Computed values

hybrid DFT (HSE06) gives orthorhombic ZnSr2As2 in Pmmn, no. 59 a net magnetic moment of 0.00 μB per atom. mBJ gives hexagonal scandium oxysulfide in P63/mmc, no. 194 a calculated band gap in mBJ of 2.88 eV. an optimally tuned hybrid with spin-orbit coupling gives monoclinic thallium dichromate in C2/c, no. 15 a calculated band gap of 3.98 eV. DFT (r2SCAN) predicts that monoclinic AgAsS2 in C2/c, no. 15 has a density of 4.97 g/cm³ and a cohesive energy of 3.05 eV/atom. Experiment gives AgAsS2 (smithite, C2/c) a density of 4.926 g/cm³ (calculated from measured cell, X-ray).